Relaxed structures from a DFT study of interstitial Ni at the Ga core of the Frank partial of vacancy type in GaAs (F-43m)

They can include metastable forms and reference structures, such as a clean host or a free molecule. Learned potentials proposed many of the starting structures, and made any amorphous part.

The defect in the dipole's cell (As308Ga308Ni, charge -1, net moment 1 μB), relaxed in r2SCAN:
617
Lattice="21.3215 -21.2769 -1.8854 20.0624 21.2769 1.9412 0 0 16.0337" pbc="T T T"
Ga 26.286 -11.021 0.028
As 26.29 -8.56 0.033
Ga 28.534 -7.569 0
As 33.087 -7.543 0.011
Ga 7.856 -6.623 0.044
As 28.468 -5.145 0.009
Ga 24.034 -4.501 0.043
As 7.906 -4.155 0.033
Ga 30.585 -3.971 0.032
Ga 10.271 -3.601 -0.03
Ga 3.338 -2.947 0.031
As 24.218 -2.073 0.047
Ga 26.553 -1.228 0.009
As 3.487 -0.462 0.043
As 37.701 -0.341 0.05
As 19.099 -18.321 0.092
Ga 21.486 -17.565 0.094
As 21.581 -15.101 0.073
Ga 23.938 -14.323 0.061
Ga 16.963 -14.053 0.077
As 23.967 -11.859 0.051
As 17.011 -11.594 0.071
Ga 19.358 -10.917 0.066
Ga 12.425 -10.375 0.078
As 19.39 -8.47 0.065
As 12.442 -7.923 0.091
Ga 21.714 -7.726 0.055
Ga 14.813 -7.37 0.061
Ga 35.253 -6.272 0.055
As 21.73 -5.282 0.058
As 14.848 -4.941 0.064
Ga 17.197 -4.316 0.072
As 35.223 -3.738 0.084
Ga 37.588 -2.845 0.07
As 17.26 -1.901 0.097
Ga 19.58 -1.168 0.08
Ga 12.702 -0.586 0.099
Ga 14.965 2.115 0.221
Ga 30.614 -1.649 0.692
As 12.607 1.743 0.875
Ga 9.473 7.557 1.785
As 7.354 6.184 1.939
As 14.096 7.641 1.922
As 9.528 10.008 1.877
As 16.303 11.022 1.95
Ga 11.704 11.271 1.89
Ga 27.448 -14.296 2.036
As 27.451 -11.802 2.042
Ga 29.656 -10.662 2.013
As 29.693 -8.223 2.033
Ga 25.155 -7.746 2.046
Ga 31.869 -7.041 2.039
As 31.826 -4.641 2.03
As 4.493 -3.824 2.033
Ga 6.883 -3.153 2.034
Ga 33.812 -3.094 2.039
As 7.164 -0.642 2.024
Ga 4.803 0.326 2.022
As 23.011 1.181 2.048
Ga 31.896 1.297 1.998
Ga 25.325 1.945 2.04
As 4.962 2.826 2.011
Ga 7.371 3.612 2.018
As 32.176 3.707 2.025
Ga 34.578 4.105 2.025
As 25.317 4.358 2.024
As 18.545 4.527 2.045
Ga 27.661 4.934 2.013
Ga 20.834 5.307 2.028
As 34.672 6.584 2.012
As 27.725 7.372 2.002
As 20.847 7.747 1.994
Ga 30.096 7.9 2.006
Ga 23.162 8.484 1.997
Ga 16.337 8.58 1.963
As 30.118 10.354 1.999
As 23.183 10.93 1.982
Ga 25.522 11.615 1.988
Ga 18.605 11.871 1.965
As 25.554 14.064 1.978
As 18.625 14.328 1.956
Ga 20.964 15.112 1.967
As 21.029 17.573 1.96
As 22.671 -18.399 2.103
Ga 17.95 -17.45 2.1
As 25.108 -15.145 2.068
As 18.07 -14.975 2.082
Ga 20.429 -14.252 2.08
As 20.483 -11.79 2.07
As 13.546 -11.301 2.072
Ga 22.818 -11.024 2.059
Ga 15.9 -10.688 2.076
As 22.845 -8.568 2.058
As 15.925 -8.24 2.077
Ga 18.275 -7.602 2.07
As 8.951 -7.545 2.056
Ga 11.301 -6.943 2.066
As 25.151 -5.297 2.053
As 18.305 -5.168 2.075
As 11.319 -4.461 2.072
Ga 20.622 -4.436 2.064
Ga 27.412 -4.371 2.062
Ga 13.731 -4.102 2.069
As 20.731 -2.003 2.065
As 27.724 -1.952 2.102
As 13.71 -1.709 2.077
Ga 23.059 -1.251 2.052
Ga 16.091 -1.072 2.084
As 34.091 -0.003 2.053
Ga 38.939 0.472 2.054
As 16.267 1.318 2.096
Ga 18.535 2.097 2.065
Ga 14 5.25 2.129
Ni 32.263 -1.322 2.395
As 11.574 4.737 2.534
Ga 29.992 -1.672 3.286
As 12.751 1.502 3.389
As 10.849 6.871 3.662
Ga 12.901 8.258 3.907
As 12.891 10.685 3.925
As 15.136 14.24 3.943
As 17.48 17.607 3.948
As 19.956 20.887 3.949
As 12.443 -7.913 4.047
Ga 28.511 -7.553 4.046
Ga 30.598 -3.92 4.004
As 35.229 -3.753 4.008
Ga 3.339 -2.95 4.028
Ga 37.585 -2.847 4.048
As 3.492 -0.467 4.001
Ga 1.151 0.405 3.996
As 30.589 0.571 3.988
Ga 15.05 2.109 4.03
As 8.552 2.62 4.046
Ga 3.739 3.657 3.997
As 28.74 4.12 4.041
As 21.923 4.456 4.037
Ga 24.233 5.192 4.042
Ga 17.438 5.347 4.047
As 31.202 7.005 4.031
Ga 33.574 7.518 4.023
As 24.273 7.626 4.001
As 17.44 7.78 3.987
Ga 26.611 8.285 3.987
Ga 19.735 8.591 3.998
As 26.637 10.721 3.986
As 19.743 11.04 3.975
Ga 29.007 11.273 4.001
Ga 15.123 11.762 3.952
Ga 22.069 11.804 3.983
As 22.11 14.261 3.972
Ga 24.463 14.979 3.983
Ga 17.448 15.134 3.956
Ga 19.85 18.408 3.957
As 19.105 -18.33 4.104
Ga 21.489 -17.571 4.109
As 21.578 -15.107 4.087
Ga 23.933 -14.33 4.077
Ga 16.943 -14.08 4.085
As 23.958 -11.865 4.067
As 17 -11.617 4.077
Ga 26.272 -11.025 4.051
Ga 19.348 -10.93 4.075
Ga 12.43 -10.366 4.062
As 26.28 -8.565 4.056
As 19.383 -8.482 4.073
Ga 21.707 -7.737 4.065
As 33.091 -7.553 4.062
Ga 14.81 -7.351 4.087
Ga 7.848 -6.619 4.059
Ga 35.258 -6.28 4.057
As 21.72 -5.293 4.068
As 28.488 -5.148 4.082
As 14.838 -4.916 4.096
Ga 24.021 -4.514 4.065
Ga 17.192 -4.313 4.079
As 7.891 -4.147 4.064
As 24.148 -2.085 4.082
As 17.259 -1.897 4.066
Ga 26.455 -1.256 4.105
Ga 19.579 -1.161 4.052
Ga 12.707 -0.781 4.136
As 37.7 -0.339 4.054
Ga 8.241 0.121 4.149
Ga 35.381 0.607 4.083
As 26.403 1.134 4.059
As 19.575 1.269 4.093
Ga 21.879 2.019 4.051
As 35.633 3.124 4.051
As 15.177 4.5 4.09
Ga 31.112 4.561 4.07
Ga 10.26 -3.626 4.177
Ga 11.029 3.091 4.253
As 10.348 -1.209 4.816
Ga 28.611 1.82 4.804
Ga 9.557 7.319 5.787
As 9.59 9.858 5.83
As 7.342 6.147 5.903
As 13.998 7.509 5.942
Ga 11.702 11.251 5.95
Ga 27.489 -14.305 6.049
As 27.483 -11.801 6.039
Ga 29.713 -10.672 5.955
As 29.769 -8.196 6.009
Ga 31.888 -6.797 6.022
As 31.885 -4.275 6.039
As 4.458 -3.839 6.041
Ga 34.068 -2.969 6.033
As 34.134 -0.326 6.043
Ga 4.657 0.347 6.031
Ga 31.947 0.888 6.018
As 4.945 2.828 6
As 32.157 3.441 6.024
Ga 7.371 3.604 6.019
Ga 34.522 4.068 6.048
As 25.343 4.341 6.033
Ga 27.67 5.063 6.021
Ga 20.816 5.296 6.041
As 34.645 6.551 6.033
As 27.707 7.465 6.012
As 20.858 7.74 5.998
Ga 30.095 7.923 6.028
Ga 16.25 8.511 5.982
Ga 23.169 8.487 6.002
As 30.122 10.371 6.014
As 23.184 10.93 5.989
As 16.279 10.975 5.962
Ga 25.526 11.596 5.996
Ga 18.585 11.847 5.975
As 25.553 14.051 5.99
As 18.615 14.312 5.962
Ga 20.956 15.103 5.971
As 21.027 17.567 5.96
As 22.686 -18.397 6.116
Ga 17.927 -17.477 6.102
As 25.132 -15.141 6.077
As 18.053 -14.996 6.091
Ga 20.413 -14.265 6.087
As 20.471 -11.803 6.08
As 13.527 -11.292 6.08
Ga 22.805 -11.033 6.071
Ga 15.891 -10.712 6.081
As 22.832 -8.578 6.071
As 15.919 -8.269 6.078
Ga 25.139 -7.754 6.062
Ga 18.265 -7.615 6.077
As 8.963 -7.549 6.063
Ga 11.349 -7.072 6.078
As 25.135 -5.31 6.073
As 18.289 -5.183 6.08
As 11.403 -4.646 6.085
Ga 20.604 -4.449 6.071
Ga 27.388 -4.37 6.101
Ga 13.741 -3.998 6.102
Ga 6.825 -3.153 6.064
As 20.659 -2.017 6.072
As 13.856 -1.557 6.141
Ga 22.974 -1.257 6.064
Ga 16.208 -1.029 6.084
As 6.916 -0.625 6.085
Ga 38.954 0.461 6.057
As 22.952 1.173 6.057
As 16.066 1.371 6.135
Ga 25.239 1.906 6.054
Ga 18.399 2.112 6.08
As 18.515 4.538 6.07
Ga 13.904 5.063 6.077
As 27.676 -1.961 6.153
As 12.109 3.423 6.388
As 10.38 -1.172 7.343
Ga 28.609 1.809 7.284
As 10.702 6.849 7.845
Ga 12.84 8.166 7.949
As 17.477 17.608 7.942
Ga 26.284 -11.032 8.049
Ga 28.54 -7.617 8.033
As 33.067 -7.464 8.04
As 7.906 -4.152 8.05
Ga 10.271 -3.6 7.987
Ga 3.338 -2.948 8.046
Ga 29.519 -1.704 7.956
Ga 8.328 0.217 7.965
Ga 1.153 0.406 8.035
As 30.545 0.487 8.01
As 26.395 1.118 8.046
As 8.581 2.826 8.047
As 35.611 3.058 8.039
Ga 3.763 3.66 8.006
As 28.731 4.117 8.006
As 21.925 4.458 8.041
Ga 31.118 4.488 8.016
Ga 24.23 5.197 8.017
As 31.201 6.954 8.018
Ga 33.558 7.52 8.029
As 24.267 7.63 8.013
As 17.45 7.778 7.983
Ga 26.605 8.283 8.03
Ga 19.742 8.587 7.992
As 12.889 10.619 7.954
As 26.632 10.719 8.011
As 19.744 11.036 7.98
Ga 28.999 11.274 8.013
Ga 15.109 11.747 7.96
Ga 22.068 11.8 7.989
As 15.133 14.233 7.951
As 22.101 14.255 7.979
Ga 24.449 14.968 7.987
Ga 17.447 15.133 7.962
Ga 19.854 18.408 7.96
As 19.987 20.887 7.957
As 19.101 -18.332 8.107
Ga 21.486 -17.57 8.111
As 21.577 -15.107 8.09
Ga 23.934 -14.328 8.078
Ga 16.935 -14.089 8.094
As 23.965 -11.867 8.069
As 16.992 -11.624 8.088
Ga 19.339 -10.939 8.084
Ga 12.419 -10.38 8.095
As 26.289 -8.578 8.055
As 19.371 -8.491 8.083
As 12.437 -7.927 8.107
Ga 21.693 -7.746 8.075
Ga 14.807 -7.375 8.077
Ga 7.854 -6.619 8.06
Ga 35.267 -6.263 8.065
As 21.697 -5.305 8.078
As 28.528 -5.216 8.057
As 14.841 -4.946 8.079
Ga 23.994 -4.53 8.074
Ga 17.188 -4.321 8.085
Ga 30.561 -3.862 8.053
As 35.275 -3.734 8.059
Ga 37.627 -2.845 8.068
As 24.049 -2.1 8.09
As 17.238 -1.904 8.104
Ga 26.327 -1.282 8.072
Ga 19.549 -1.165 8.083
Ga 12.706 -0.587 8.113
As 3.489 -0.463 8.06
As 37.706 -0.345 8.065
Ga 35.351 0.52 8.061
As 19.572 1.265 8.055
Ga 21.871 2.022 8.059
As 15.12 4.514 8.121
Ga 17.395 5.348 8.081
Ga 14.966 2.113 8.236
Ga 10.731 4.35 8.162
As 12.608 1.742 8.89
Ga 9.473 7.565 9.803
As 14.105 7.632 9.949
As 9.531 10.021 9.89
Ga 11.686 11.324 9.925
Ga 29.688 -10.63 10.032
As 29.766 -8.174 10.049
Ga 27.422 -4.362 10.047
As 31.897 -4.288 10.047
As 4.491 -3.824 10.05
As 7.166 -0.641 10.042
Ga 4.805 0.326 10.039
Ga 31.856 0.978 10.038
Ga 25.308 1.955 10.047
As 4.963 2.827 10.028
As 32.147 3.474 10.032
Ga 7.371 3.614 10.036
Ga 34.529 4.04 10.039
As 25.301 4.365 10.039
Ga 27.646 4.932 10.03
Ga 20.832 5.307 10.046
As 7.355 6.187 9.956
As 34.641 6.531 10.029
As 27.72 7.37 10.017
As 20.846 7.748 10.011
Ga 30.094 7.885 10.019
Ga 23.159 8.487 10.014
Ga 16.342 8.579 9.983
As 30.114 10.343 10.014
As 23.182 10.932 9.999
As 16.308 11.021 9.969
Ga 25.52 11.616 10.004
Ga 18.609 11.87 9.981
As 25.553 14.065 9.994
As 18.627 14.328 9.97
Ga 20.966 15.112 9.982
As 21.028 17.572 9.972
As 22.673 -18.398 10.12
Ga 17.932 -17.478 10.109
As 25.113 -15.14 10.085
As 18.058 -14.997 10.097
Ga 20.419 -14.265 10.095
Ga 27.455 -14.284 10.053
As 20.475 -11.802 10.086
As 27.47 -11.786 10.058
As 13.538 -11.312 10.086
Ga 22.812 -11.032 10.075
Ga 15.892 -10.699 10.09
As 22.839 -8.576 10.073
As 15.914 -8.251 10.092
Ga 25.15 -7.75 10.059
Ga 18.262 -7.612 10.086
As 8.949 -7.543 10.07
Ga 11.3 -6.942 10.082
Ga 31.897 -6.794 10.053
As 25.157 -5.302 10.063
As 18.284 -5.178 10.092
As 11.318 -4.46 10.088
Ga 20.596 -4.446 10.081
Ga 13.729 -4.103 10.086
Ga 6.881 -3.152 10.052
Ga 34.05 -2.94 10.059
As 20.648 -2.01 10.085
As 27.743 -1.939 10.057
As 13.709 -1.71 10.096
Ga 22.94 -1.238 10.074
Ga 16.09 -1.074 10.104
As 34.063 -0.304 10.056
Ga 38.945 0.463 10.066
As 22.989 1.189 10.064
As 16.266 1.314 10.112
Ga 18.533 2.095 10.084
As 18.545 4.525 10.063
Ga 14.004 5.243 10.152
As 11.574 4.741 10.555
As 12.751 1.502 11.405
As 10.849 6.878 11.679
Ga 12.9 8.268 11.921
As 12.892 10.7 11.936
Ga 28.517 -7.581 12.038
As 28.516 -5.19 12.044
Ga 30.567 -3.863 12.041
Ga 3.338 -2.95 12.048
As 3.494 -0.467 12.018
Ga 1.154 0.405 12.013
As 26.389 1.118 12.05
Ga 15.052 2.101 12.05
As 35.614 3.062 12.046
Ga 3.742 3.66 12.014
Ga 31.119 4.503 12.037
As 31.201 6.963 12.025
Ga 33.565 7.506 12.031
As 24.27 7.629 12.019
As 17.444 7.778 12.006
Ga 26.608 8.286 12.001
Ga 19.738 8.591 12.017
As 26.635 10.722 12.002
As 19.746 11.04 11.993
Ga 29.006 11.275 12.011
Ga 15.128 11.769 11.969
Ga 22.07 11.805 12.001
As 15.142 14.248 11.959
As 22.11 14.263 11.99
Ga 24.462 14.98 12
Ga 17.457 15.134 11.973
As 17.492 17.605 11.964
Ga 19.859 18.406 11.974
As 19.963 20.884 11.965
As 19.102 -18.331 12.118
Ga 21.487 -17.572 12.124
As 21.577 -15.108 12.102
Ga 23.933 -14.331 12.092
Ga 16.947 -14.078 12.098
As 23.958 -11.867 12.081
As 17 -11.616 12.092
Ga 26.273 -11.03 12.062
Ga 19.346 -10.932 12.09
Ga 12.43 -10.366 12.075
As 26.281 -8.573 12.064
As 19.377 -8.486 12.088
As 12.442 -7.913 12.062
Ga 21.699 -7.743 12.077
As 33.078 -7.489 12.053
Ga 14.809 -7.352 12.103
Ga 7.848 -6.619 12.076
Ga 35.27 -6.268 12.075
As 21.702 -5.303 12.078
As 14.835 -4.917 12.115
Ga 24 -4.529 12.059
Ga 17.188 -4.315 12.1
As 7.891 -4.147 12.081
As 35.275 -3.737 12.065
Ga 37.627 -2.845 12.081
As 24.058 -2.1 12.053
As 17.247 -1.898 12.097
Ga 26.336 -1.281 12.055
Ga 19.561 -1.16 12.095
As 37.707 -0.345 12.069
As 30.546 0.501 12.067
Ga 35.356 0.521 12.05
As 19.57 1.27 12.116
Ga 21.872 2.022 12.073
As 8.552 2.621 12.064
As 28.734 4.121 12.052
As 15.184 4.49 12.108
As 21.92 4.458 12.058
Ga 24.229 5.196 12.061
Ga 17.441 5.345 12.067
Ga 10.26 -3.625 12.195
Ga 29.544 -1.698 12.173
Ga 12.709 -0.78 12.156
Ga 8.241 0.122 12.167
Ga 11.029 3.091 12.269
As 10.349 -1.208 12.836
Ga 28.603 1.818 12.784
Ga 9.557 7.325 13.804
As 7.343 6.151 13.919
As 14.003 7.503 13.947
As 9.594 9.87 13.853
Ga 11.688 11.293 13.939
Ga 29.712 -10.669 13.981
As 29.763 -8.192 14.023
Ga 27.385 -4.36 14.013
As 31.893 -4.315 14.042
As 27.698 -1.955 13.966
Ga 4.657 0.347 14.049
Ga 31.969 0.951 14.036
Ga 25.242 1.903 14.048
As 4.945 2.829 14.018
As 32.171 3.481 14.029
Ga 7.371 3.606 14.035
Ga 34.538 4.074 14.038
As 25.349 4.339 14.044
Ga 27.676 5.067 14.037
As 34.652 6.555 14.038
As 27.708 7.469 14.024
As 20.86 7.74 14.018
Ga 30.096 7.923 14.016
Ga 16.251 8.512 13.998
Ga 23.171 8.487 14.022
As 30.123 10.371 14.017
As 23.184 10.93 14.008
As 16.282 10.977 13.978
Ga 25.527 11.596 14.013
Ga 18.587 11.849 13.992
As 25.553 14.051 14.007
As 18.616 14.313 13.982
Ga 20.957 15.104 13.99
As 21.026 17.567 13.984
As 22.684 -18.396 14.132
Ga 17.938 -17.458 14.116
As 25.131 -15.14 14.093
As 18.063 -14.98 14.106
Ga 20.421 -14.256 14.103
Ga 27.489 -14.304 14.066
As 20.477 -11.795 14.095
As 27.482 -11.799 14.055
As 13.537 -11.278 14.094
Ga 22.81 -11.027 14.085
Ga 15.899 -10.701 14.096
As 22.836 -8.572 14.081
As 15.925 -8.259 14.095
Ga 25.143 -7.749 14.066
As 8.964 -7.552 14.078
Ga 18.272 -7.608 14.095
Ga 11.35 -7.072 14.095
Ga 31.896 -6.826 14.057
As 25.136 -5.305 14.062
As 18.297 -5.176 14.099
As 11.404 -4.646 14.103
Ga 20.613 -4.444 14.089
Ga 13.742 -3.998 14.122
As 4.458 -3.839 14.06
Ga 6.825 -3.154 14.082
Ga 34.059 -2.977 14.078
As 20.686 -2.013 14.101
Ga 23.012 -1.26 14.098
Ga 16.209 -1.031 14.117
As 6.916 -0.626 14.102
As 34.124 -0.326 14.057
Ga 38.953 0.461 14.077
As 22.957 1.171 14.073
Ga 18.401 2.111 14.104
As 18.517 4.537 14.092
Ga 13.905 5.058 14.089
Ga 20.818 5.296 14.064
As 13.856 -1.556 14.166
As 16.067 1.369 14.158
As 12.11 3.419 14.403
Ga 28.605 1.831 15.255
As 10.378 -1.173 15.362
As 10.703 6.847 15.858
Ga 12.839 8.167 15.943
As 12.889 10.619 15.932
Ga 8.327 0.217 15.982
As 30.609 0.642 16.038
Ga 35.37 0.569 16.028
As 35.622 3.099 16.044
Ga 3.762 3.661 16.023
As 28.749 4.13 16.018
Ga 31.122 4.564 16.002
Ga 24.239 5.189 16.034
As 31.204 7.008 16.019
Ga 33.573 7.536 16.037
As 24.272 7.624 16.031
As 17.449 7.78 16
Ga 26.61 8.283 16.047
Ga 19.742 8.588 16.011
As 26.633 10.718 16.028
As 19.744 11.037 15.999
Ga 29.002 11.271 16.025
Ga 15.108 11.75 15.973
Ga 22.068 11.799 16.008
As 15.131 14.238 15.972
As 22.101 14.255 15.998
Ga 24.45 14.968 16.005
Ga 17.447 15.133 15.982
As 17.475 17.608 15.985
Ga 19.854 18.409 15.987
As 19.986 20.888 15.974
Ga 1.15 0.408 16.053
As 26.416 1.154 16.05
As 19.583 1.263 16.076
Ga 21.884 2.017 16.079
As 8.58 2.825 16.063
As 15.119 4.516 16.136
As 21.932 4.454 16.061
Ga 17.394 5.35 16.098
Ga 10.731 4.347 16.175
